With rMS-RPBEl, we obtain for BaCu2Ga (C2/m) (remark: doubtful) an electronic density of states near the Fermi level (within about 0.4 eV) of 0.586 states/eV per atom.
Calculations on In4GaP3As2 (R3m) (-1.5% uniaxial strain along [11-20]) with DFT (PBEsol) yield a theoretical VBM–CBM gap of 0.00 eV.
With PET-OMat-S (machine-learned potential), we obtain for WPtAg (#129) (under biaxial strain of -2.4% in the (001) plane) (remark: without LO-TO splitting) a maximum zone-center phonon frequency (no LO-TO splitting) of 209 cm⁻¹.
With DFT (LDA), we obtain for NbRuNiAl (I-4m2) (at 4 GPa) a mean atomic volume of 13.2 Å³/atom.